According to GGA-PBEsol, ScInAl2N4 [R-3m] (ε_biax = -2.4% in the (0001) plane) has a strain energy of 21.04 meV atom⁻¹ and a mean biaxial stress (tension positive) of -14.24 GPa.
At the PET-MAD-S 1.6 (machine-learned potential) level, dihafnium silicide [I4/mcm] (ε_[110] = +1%, uniaxial) shows a strain energy of 1.099 meV atom⁻¹ and a uniaxial stress (+ tensile, − compressive) of 1.948 GPa.
At the r²SCAN+rVV10 level, InBN2 [P-4m2] (-0.75% biaxial strain in the (110) plane) shows a strain energy of 1.385 meV atom⁻¹ and a mean biaxial stress (tension positive) of -2.869 GPa.
According to rev-vdW-DF2, BaTiNb2O8 [P-3m1] (ε_[11-20] = -3%, uniaxial) has a strain energy of 3.787 meV atom⁻¹ and a uniaxial stress (+ tensile, − compressive) of -2.335 GPa.
At the PET-MAD-S 1.6 (machine-learned potential) level, FeSi-type RuSi [P213] (+1% uniaxial strain along [110], other dimensions held) shows a strain energy of 0.961 meV atom⁻¹ and a uniaxial stress (+ tensile, − compressive) of 2.519 GPa.
According to GGA-PBEsol, alpha-sodium cobalt oxide (ε_biax = +2% in the (0001) plane) has a strain energy of 8.211 meV atom⁻¹.
According to DFT-LDA, AlAsSiSe [P3m1] (ε = +2% along [11-20], all other strain components zero) has a strain energy of 3.268 meV atom⁻¹ and a uniaxial stress (+ tensile, − compressive) of 2.252 GPa.
At the GGA-PBEsol level, L12 VPd3 (ε_biax = +1.6% in the (111) plane) (remark: not the ground state; doubtful) shows a strain energy of 9.020 meV atom⁻¹.
At the DFT-LDA level, 2H-zinc sulfide (ε_[11-20] = +1.2%, uniaxial) shows a strain energy of 0.818 meV atom⁻¹ and a uniaxial stress (+ tensile, − compressive) of 1.141 GPa.
According to GGA-PBEsol, body-centered tetragonal indium (biaxially strained by +3% in the (100) plane, cell otherwise fixed) (remark: doubtful) has a strain energy of 13.91 meV atom⁻¹.
At the GGA-PBEsol level, marcasite-type ruthenium diarsenide [Pnnm] (ε = +3% along [001], all other strain components zero) shows a strain energy of 11.72 meV atom⁻¹ and a uniaxial stress (+ tensile, − compressive) of 7.398 GPa.
At the SevenNet-0 (machine-learned potential) level, rocksaline MgMoN2 (biaxially strained by -4.5% in the (10-10) plane, cell otherwise fixed) shows a strain energy of 109.3 meV atom⁻¹ and a mean biaxial stress (tension positive) of -43.13 GPa.
According to r²SCAN+D3(BJ), SrAgO2 [C2/m] (ε_[001] = -1.2%, uniaxial) has a strain energy of 0.619 meV atom⁻¹ and a uniaxial stress (+ tensile, − compressive) of -1.082 GPa.
At the MACE-MPA-0 (machine-learned potential) level, Pb4CdS3Se2 [I4mm] (ε_biax = +1.5% in the (110) plane) shows a strain energy of 3.943 meV atom⁻¹ and a mean biaxial stress (tension positive) of 1.461 GPa.
According to DFT-LDA, KAlSeTe [I212121] (ε = +3.6% along [010], all other strain components zero) has a strain energy of 6.972 meV atom⁻¹ and a uniaxial stress (+ tensile, − compressive) of 1.949 GPa.
According to GGA-PBEsol, BaCu2GeS4 [P3121] (biaxially strained by +1.6% in the (0001) plane, cell otherwise fixed) has a strain energy of 4.765 meV atom⁻¹ and a mean biaxial stress (tension positive) of 2.190 GPa.
At the GGA-PBEsol level, LaLiSTe [R-3m] (+0.75% biaxial strain in the (10-10) plane) shows a strain energy of 0.617 meV atom⁻¹ and a mean biaxial stress (tension positive) of 0.490 GPa.
At the r2SCAN meta-GGA level, MgAlIn2 [I-4m2] (ε_biax = -1.5% in the (001) plane) (remark: doubtful) shows a strain energy of 2.751 meV atom⁻¹.
According to PBEsol+U, cubic copper nitride (ε_biax = +2.25% in the (001) plane) has a strain energy of 11.32 meV atom⁻¹ and a mean biaxial stress (tension positive) of 5.911 GPa.
According to vdW-DF3-opt1, delafossite YCuO2 [R-3m] (ε_biax = +1% in the (11-20) plane) has a strain energy of 2.079 meV atom⁻¹ and a mean biaxial stress (tension positive) of 2.577 GPa.
At the MACE-MPA-0 (machine-learned potential) level, ordered Sn0.125Si0.875 [R3] (biaxially strained by +4.5% in the (0001) plane, cell otherwise fixed) shows a strain energy of 34.36 meV atom⁻¹ and a mean biaxial stress (tension positive) of 5.713 GPa.
According to PET-OMat-S (machine-learned potential), ordered Si0.5Ge0.25Sn0.25 [P3m1] (ε_biax = -2% in the (10-10) plane) has a strain energy of 8.468 meV atom⁻¹ and a mean biaxial stress (tension positive) of -2.752 GPa.
At the GGA-PBEsol level, AgCuHgGeSe4 [I-4] (+1% biaxial strain in the (100) plane, other dimensions held) shows a strain energy of 1.882 meV atom⁻¹ and a mean biaxial stress (tension positive) of 1.220 GPa.
According to r2SCAN meta-GGA, BSi2As [I-42d] (+1% biaxial strain in the (100) plane, other dimensions held) has a strain energy of 2.732 meV atom⁻¹ and a mean biaxial stress (tension positive) of 2.641 GPa.
According to BEEF-vdW, anatase hafnium oxide (ε_[001] = -2%, uniaxial) has a strain energy of 2.646 meV atom⁻¹ and a uniaxial stress (+ tensile, − compressive) of -2.838 GPa.
According to DFT-LDA, KNa2BiBr6 [R3] (ε_biax = -0.8% in the (0001) plane) has a strain energy of 0.290 meV atom⁻¹ and a mean biaxial stress (tension positive) of -0.191 GPa.
At the SevenNet-0 (machine-learned potential) level, PdPt2Bi2 [R-3m] (ε_biax = -2% in the (0001) plane) shows a strain energy of 6.417 meV atom⁻¹ and a mean biaxial stress (tension positive) of -2.353 GPa.
At the CHGNet 0.3.0 (machine-learned potential) level, ruthenium dioxide [P42/mnm] (ε_[100] = +1.5%, uniaxial) shows a strain energy of 0.233 meV atom⁻¹ and a uniaxial stress (+ tensile, − compressive) of 0.591 GPa.
According to PET-OMAD-S (machine-learned potential), Cs2PtCl2Br2 [Pmm2] (-1% biaxial strain in the (001) plane) has a strain energy of 0.544 meV atom⁻¹ and a mean biaxial stress (tension positive) of -0.233 GPa.
According to HSE06 hybrid DFT, Al4NAs3 [Amm2] (+3% biaxial strain in the (010) plane) has a strain energy of 17.67 meV atom⁻¹ and a mean biaxial stress (tension positive) of 4.755 GPa.
According to GGA-PBEsol, scheelite-type barium tungstate [I41/a] (ε_biax = -3% in the (001) plane) has a strain energy of 11.05 meV atom⁻¹ and a mean biaxial stress (tension positive) of -3.715 GPa.
At the PET-OMAD-S (machine-learned potential) level, La3In2Ga [P-3m1] (+0.75% uniaxial strain along [11-20]) (remark: doubtful: this method may have relaxed the cell to another structure than the given one) shows a strain energy of -2.531 meV atom⁻¹ and a uniaxial stress (+ tensile, − compressive) of -2.020 GPa.